[HISS] Al substituting for Ga near the pseudomorphic Al0.25Ga0.75N/GaN(0001) interface, 4.2 Å into the GaN from interface 2, the N face, (000-1), of GaN against Al0.25Ga0.75N, at a site bonded to 4 N, Fermi level at the VBM of GaN, against fcc Al and α-Ga (remark: one site in one model; a hybrid's energy for a metal is a doubtful reference; not checked against measurements): defect formation energy E_f for q = 0 = -1.94 eV
[r2SCAN+rVV10] a-GeS2, one CH4 molecule, at rest in the lowest-energy site of one cell, centered 3.28 Å from the nearest atom of the pristine glass, shortest contact H–S 2.98 Å (remark: a learned potential made the glass): highest harmonic normal-mode frequency of the gas species with the glass network fixed = 3130 cm⁻¹, harmonic vibrational frequency of the guest's 2nd highest mode with the glass atoms frozen = 3120 cm⁻¹, harmonic vibrational frequency of the guest's 3rd highest mode with the glass atoms frozen = 3110 cm⁻¹, 4th highest harmonic frequency from the guest-only partial Hessian = 3000 cm⁻¹, 5th highest harmonic frequency from the guest-only partial Hessian = 1540 cm⁻¹, 6th highest harmonic frequency from the guest-only partial Hessian = 1530 cm⁻¹
[rev-vdW-DF2] CH3OH on Ir(111) with 1.9 hfac nm⁻² preadsorbed, 1.61 nm² cell, hfac: hexafluoroacetylacetonate: d(O_ads–Ir_surf), shortest = 2.17 Å, intramolecular C–H bond length of the adsorbed species = 1.10 Å, intramolecular C–O bond length of the adsorbed species = 1.45 Å, intramolecular O–H bond length of the adsorbed species = 1.00 Å
[HSE06 on r2SCAN geometries] non-crystalline InGaZnO4 formed by cooling at 3 kelvin per picosecond, In atom (bonded to 4 O and 1 H; to 5 O without the defect; 1.94 Å from the defect) at interstitial H (charge -1; as H on metal; nearest metals Ga at 1.8 Å, In at 1.9 Å, Ga at 2.6 Å, In at 2.8 Å and Zn at 3.5 Å) (remark: such values missed their lab check, which had only other elements; a learned potential made the glass; usually not the lowest form at this charge; includes a lasting rearrangement of the glass): QCC C_Q for In-115 = 232 MHz
[r2SCAN meta-GGA] Ti2N (P42/mnm), B_i migration, highest saddle point on the [001] migration path, B adjacent to 4 Ti and 4 N: d_min(B-Ti) = 2.09 Å, d_min(B-N) = 2.69 Å, separation of the boron atom from the closest ideal B-neighboring titanium lattice site = 1.93 Å, B hop length = 1.51 Å
[HSE06 hybrid DFT] m-HfO2, complex of a Zr dopant on a Hf site and a Nb dopant on a Hf site (Zr_Hf–Nb_Hf), charge -1, spin 1, about C1 symmetry, nucleus: O with 3 Hf at 2.12 to 2.20 Å and 1 Nb at 2.25 Å, 2.25 Å from the atom with the most spin: ¹⁷O principal hyperfine coupling constant (smallest in magnitude) = 0.23 MHz, ¹⁷O principal hyperfine coupling constant (middle by magnitude) = 1.04 MHz, ¹⁷O principal hyperfine coupling constant (largest in magnitude) = 3.74 MHz, core contribution to the ¹⁷O Fermi contact term = 0.64 MHz
[r2SCAN meta-GGA] GaAs, complex of a H interstitial and antisite Ga on the As sublattice (H_i–Ga_As), lowest-energy structure taken separately for each charge: lowest eigenvalue of the elastic dipole tensor in charge state 0 (positive for lattice expansion) = 0.5 eV, second-largest principal component of the elastic dipole tensor for charge state 0 (positive if the defect expands the lattice) = 7.4 eV, elastic dipole tensor, max. principal value (q = 0, > 0 for expansion) = 7.5 eV
[optB88-vdW//rev-vdW-DF2] the reaction Al(CH3CH(CH2)CH3)2(iPr-amd)* → Al(CH3CH(CH2)CH3)(iPr-amd)* + CH3CH(CH2)CH3* on Al-terminated NiAl(100), iPr-amd: N,N'-diisopropylacetamidinate (remark: this method puts whole depositions too far uphill): reaction energy with each species adsorbed separately = -1.31 eV
[B3LYP-D4/C-PCM] TS1 for HF2⁻-induced cleavage of the Si-Si bond of the Si cluster model SiH2(SiH3)-SiH3 in water, 6 further explicit waters, etchant at 1 mol/L, associative path; at this point: Si-F forms: distance between the central Si and the leaving Si = 2.343 Å, absolute value of the imaginary frequency = 95 cm⁻¹, forming Si–F bond distance = 2.133 Å, forming bond–leaving group bond angle = 79 degrees
[RPBE//rev-vdW-DF2] Hf(N(CH3)2)Cp(NH) adsorbed on Hf/N-terminated HfN(100) (remark: the same calculation in rev-vdW-DF2 missed its lab check): formation energy w.r.t. Hf(s) + CH4(g) + NH3(g) + H2(g) = 5.87 eV
[r2SCAN meta-GGA] α-Al2O3 (R-3c), Mg on Al's site next to interstitial H, net spin 2 μB at charge +2 and 1 μB at charge +1 (remark: it has rearranged away from the named sites; one charge is never the lowest (negative U); one charge would lose its carrier to a band): mass-weighted atomic displacement between the relaxed +2 and +1 charge states = 1.13 amu^½ Å, largest shift in atomic position between the relaxed +2 and +1 charge states = 0.10 Å
[ωB97M-V//ωB97X-D3(BJ)] gas-phase reaction MoO2Cl2 + PH3 → MoO2(PH2)Cl + HCl (remark: this method missed its lab check on transition metals' reaction enthalpies): ΔrH(298 K) = 76.6 kJ/mol, Gibbs free energy change for the reaction at 100 °C and 1 bar = 75.6 kJ/mol, Gibbs free energy change for the reaction at 200 °C and 1 bar = 75.0 kJ/mol, Gibbs free energy change for the reaction at 300 °C and 1 bar = 74.3 kJ/mol, Gibbs free energy change for the reaction at 400 °C and 1 bar = 73.4 kJ/mol